Formula & System & Method & Remark & log10(k$_{1}$/s⁻¹), forward step, T = 200 °C & log10(k$_{1}$/s⁻¹), forward step, T = 300 °C & log10(k$_{1}$/s⁻¹), forward step, T = 400 °C & log10 of the reverse rate coefficient in s⁻¹ per surface site at 300 °C, for unit coverages of the reacting species \\
\hline
CH$_{3}$N(CH$_{2}$)NH$_{2}$* → CH$_{3}$N(CH)NH$_{2}$* + H* on Rh(111) & - & harmonic transition-state theory on RPBE//rev-vdW-DF2 & - & 6.8 & 7.9 & 8.7 & 6.9 \\
dissociation of RuO(Me-amd)* into Ru(Me-amd)* and O* on the Ru(0001) surface & Me-amd: N,N'-dimethylacetamidinate & harmonic transition-state theory on rev-vdW-DF2 & this method missed its lab check on barriers & 7.4 & 8.3 & 9.0 & 6.6 \\